Computed values

1. monoclinic AuCuCaSiSe4 in #5: HSE06 (remark: doubtful: the k-points may have missed a band edge, or a crossing of bands) theoretical energy gap 0.9 eV
2. Ga5As2Sb3 in I-4m2, (100) surface, 4.2 Å film: GAM ionization potential (IP) 4.6 eV
3. orthorhombic Mo5CrZrP4 in #38: PBEsol+DMFT maximum PM-phase persistent d-shell moment 1.677 μB, maximum short-time (τ = 0) d-shell moment 2.485 μB
4. hexagonal RhScAs in #189: PBEsol DOS within ~0.2 eV of E_F 0.753 states/eV per atom, G_H 68.94 GPa, Young's modulus E in the Hill approximation 181.2 GPa, C11 254.0 GPa, C12 98.72 GPa, C13 133.0 GPa
5. trigonal AlCo2Si2 in #164, point defect As_Co, As doping level: 16.7%: r²SCAN a-axis length 3.955 Å, unit-cell edge length c 4.804 Å, doped-site bond distance d_avg, averaged over the 11 nearest neighbours 2.755 Å, volume change per atom 8.143 %
6. trigonal ordered Mg0.5Zn1.5Y in #164, point defect Sr_Y (site 3 of 3), site fraction 1/12: SevenNet-0 (machine-learned potential) substitution energy E_sub 0.7 eV
7. Sr2VN3 in C2/c, (001) surface, 18.3 Å film: rMS-RPBEl ionization potential (IP) 3.6 eV
8. cubic CrRb3H6 in #225: TASK theoretical widest gap in the density of states around E_F 3.773 eV, theoretical HOMO-LUMO gap 3.773 eV
9. tetragonal TlKTe2 in #140: HSE06 hole conductivity effective mass (directional harmonic mean) 0.631 m_0
10. triclinic Na2H4NiSe2O10 in #2, point defect Cl_O (site 4 of 5), site fraction 1/20: HSE06 a-axis length 5.540 Å, b 6.047 Å, unit-cell edge length c 7.726 Å, mean shortest interatomic distance from the doping site 2.525 Å, volume change per atom 6.126 %
11. Ag2SnSbTe4 in P2/m: r2SCAN+SOC DOS within ~0.4 eV of E_F 0.285 states/eV per atom
12. BaZrPd2Sb2 in P-3m1, (11-20) surface, 9.1 Å film: LDA (remark: doubtful: it includes the strain energy of another functional's geometry) surface formation energy 1.0 J/m²